Computed values

| formula | theory | remark | energy of the septet relative to the quintet [kJ/mol] |
|---|---|---|---|
| gaseous ReCl | ωB97M-V//PBE0-D3(BJ) | a ground state's spin is unsure | 12.0 |